Computed values

Q: What does LDA+SOC give for KHgBr3 (space group Pm-3m)?
A: The calculated energy band gap is 0.00 eV.